{"compound": "Mg3PN", "space_group": "No. 167", "method": "r²SCAN", "mean Bader charge (Mg) [e]": 1.67, "mean Bader charge (P) [e]": -2.48, "mean Bader charge (N) [e]": -2.53}
{"compound": "Ba6P2NS", "space_group": "No. 14", "method": "r2SCAN+rVV10", "mean Bader charge (Ba) [e]": 1.20, "mean Bader charge (P) [e]": -1.93, "mean Bader charge (N) [e]": -1.86, "mean Bader charge (S) [e]": -1.50}
{"compound": "TlCu3Br8", "space_group": "No. 6", "method": "r2SCAN+U+rVV10", "mean Bader charge (Tl) [e]": 1.10, "mean Bader charge (Cu) [e]": 0.72, "mean Bader charge (Br) [e]": -0.41}
{"compound": "ZnPtSbO6", "space_group": "No. 163", "method": "r²SCAN", "mean Bader charge (Zn) [e]": 1.46, "mean Bader charge (Pt) [e]": 1.78, "mean Bader charge (Sb) [e]": 3.01, "mean Bader charge (O) [e]": -1.04}
{"compound": "TiTa4Mo", "space_group": "C2/m", "method": "r²SCAN", "mean Bader charge (Ti) [e]": 1.00, "mean Bader charge (Ta) [e]": -0.07, "mean Bader charge (Mo) [e]": -0.73}
{"compound": "BaCd", "space_group": "Pm-3m", "method": "r²SCAN", "mean Bader charge (Ba) [e]": 1.07, "mean Bader charge (Cd) [e]": -1.07}
{"compound": "Zr5TiN6", "space_group": "No. 12", "method": "r²SCAN", "mean Bader charge (Zr) [e]": 2.00, "mean Bader charge (Ti) [e]": 1.75, "mean Bader charge (N) [e]": -1.96}
{"compound": "La4RhAg", "space_group": "No. 216", "method": "r²SCAN", "mean Bader charge (La) [e]": 0.80, "mean Bader charge (Rh) [e]": -1.94, "mean Bader charge (Ag) [e]": -1.21}
{"compound": "La3Ni3Ga", "space_group": "No. 63", "method": "r²SCAN", "mean Bader charge (La) [e]": 1.13, "mean Bader charge (Ni) [e]": -0.94, "mean Bader charge (Ga) [e]": -0.57}
{"compound": "ScNiIrSi2", "space_group": "No. 119", "method": "r²SCAN", "mean Bader charge (Sc) [e]": 1.64, "mean Bader charge (Ni) [e]": -0.29, "mean Bader charge (Ir) [e]": -2.16, "mean Bader charge (Si) [e]": 0.41}
{"compound": "Sc4GeBr6", "space_group": "Pbam", "method": "r2SCAN+rVV10", "mean Bader charge (Sc) [e]": 1.65, "mean Bader charge (Ge) [e]": -2.13, "mean Bader charge (Br) [e]": -0.75}
{"compound": "Ba2InNpS6", "space_group": "No. 14", "method": "r2SCAN+rVV10", "mean Bader charge (Ba) [e]": 1.53, "mean Bader charge (In) [e]": 1.46, "mean Bader charge (Np) [e]": 2.01, "mean Bader charge (S) [e]": -1.09}
{"compound": "Hf4W2C3P3", "space_group": "No. 15", "method": "r²SCAN", "mean Bader charge (Hf) [e]": 1.88, "mean Bader charge (W) [e]": 1.24, "mean Bader charge (C) [e]": -1.96, "mean Bader charge (P) [e]": -1.38}
{"compound": "HfTa3C2", "space_group": "No. 164", "method": "r²SCAN", "mean Bader charge (Hf) [e]": 1.51, "mean Bader charge (Ta) [e]": 0.85, "mean Bader charge (C) [e]": -2.04}
{"compound": "Bi2MgTiO6 (bismuth magnesium titanate)", "space_group": "No. 146", "method": "r²SCAN", "mean Bader charge (Bi) [e]": 1.94, "mean Bader charge (Mg) [e]": 1.76, "mean Bader charge (Ti) [e]": 2.31, "mean Bader charge (O) [e]": -1.33}
{"compound": "Mg2Pt2In", "space_group": "No. 127", "method": "r²SCAN", "mean Bader charge (Mg) [e]": 1.61, "mean Bader charge (Pt) [e]": -1.79, "mean Bader charge (In) [e]": 0.36}
{"compound": "Mg6CrO8", "space_group": "Fm-3m", "method": "r2SCAN+U", "mean Bader charge (Mg) [e]": 1.75, "mean Bader charge (Cr) [e]": 2.04, "mean Bader charge (O) [e]": -1.57}
{"compound": "Li2Ca2Ta3O10", "space_group": "I4/mmm", "method": "r²SCAN", "mean Bader charge (Li) [e]": 0.91, "mean Bader charge (Ca) [e]": 1.64, "mean Bader charge (Ta) [e]": 2.89, "mean Bader charge (O) [e]": -1.38}
{"compound": "LaYCu2Ga2", "space_group": "P-3m1", "method": "r²SCAN", "mean Bader charge (La) [e]": 1.51, "mean Bader charge (Y) [e]": 1.66, "mean Bader charge (Cu) [e]": -0.78, "mean Bader charge (Ga) [e]": -0.80}
{"compound": "C8H10Cl3PTi", "space_group": "No. 2", "method": "r2SCAN+rVV10", "mean Bader charge (Ti) [e]": 1.93, "mean Bader charge (C) [e]": -0.23, "mean Bader charge (P) [e]": 1.20, "mean Bader charge (H) [e]": 0.04, "mean Bader charge (Cl) [e]": -0.58}
{"compound": "V2Ru5As", "space_group": "Pbam", "method": "r²SCAN", "mean Bader charge (V) [e]": 1.21, "mean Bader charge (Ru) [e]": -0.45, "mean Bader charge (As) [e]": -0.14}
{"compound": "SrAg3F12", "space_group": "No. 167", "method": "r²SCAN", "mean Bader charge (Ag) [e]": 1.58, "mean Bader charge (Sr) [e]": 1.77, "mean Bader charge (F) [e]": -0.54}
{"compound": "Li4PaHf3S8", "space_group": "No. 166", "method": "r²SCAN", "mean Bader charge (Li) [e]": 0.91, "mean Bader charge (Pa) [e]": 1.99, "mean Bader charge (Hf) [e]": 1.93, "mean Bader charge (S) [e]": -1.43}
{"compound": "V2Mo6Al", "space_group": "C2/m", "method": "r²SCAN", "mean Bader charge (V) [e]": 0.67, "mean Bader charge (Mo) [e]": -0.36, "mean Bader charge (Al) [e]": 0.81}
{"compound": "Ba3RhC4", "space_group": "C2/m", "method": "r²SCAN", "mean Bader charge (Ba) [e]": 1.31, "mean Bader charge (Rh) [e]": -0.55, "mean Bader charge (C) [e]": -0.85}
{"compound": "Li4MnGeO6", "space_group": "C2", "method": "r2SCAN+U", "mean Bader charge (Li) [e]": 0.90, "mean Bader charge (Mn) [e]": 1.98, "mean Bader charge (Ge) [e]": 2.50, "mean Bader charge (O) [e]": -1.35}
{"compound": "LiIrF6", "space_group": "No. 148", "method": "r²SCAN", "mean Bader charge (Li) [e]": 0.93, "mean Bader charge (Ir) [e]": 2.55, "mean Bader charge (F) [e]": -0.58}
{"compound": "GaTi5Se8", "space_group": "No. 1", "method": "r²SCAN", "mean Bader charge (Ga) [e]": 0.61, "mean Bader charge (Ti) [e]": 1.58, "mean Bader charge (Se) [e]": -1.06}
{"compound": "Nb6VW5", "space_group": "No. 71", "method": "r²SCAN", "mean Bader charge (Nb) [e]": 0.60, "mean Bader charge (V) [e]": 0.47, "mean Bader charge (W) [e]": -0.81}
{"compound": "Ca2IrPtZn", "space_group": "No. 44", "method": "r²SCAN", "mean Bader charge (Ca) [e]": 1.36, "mean Bader charge (Ir) [e]": -1.43, "mean Bader charge (Pt) [e]": -1.39, "mean Bader charge (Zn) [e]": 0.10}
{"compound": "AgCu2GeS4", "space_group": "No. 121", "method": "r²SCAN", "mean Bader charge (Ag) [e]": 0.46, "mean Bader charge (Cu) [e]": 0.61, "mean Bader charge (Ge) [e]": 1.36, "mean Bader charge (S) [e]": -0.76}
{"compound": "BaY4Zn5", "space_group": "No. 123", "method": "r²SCAN", "mean Bader charge (Ba) [e]": 0.99, "mean Bader charge (Y) [e]": 1.48, "mean Bader charge (Zn) [e]": -1.39}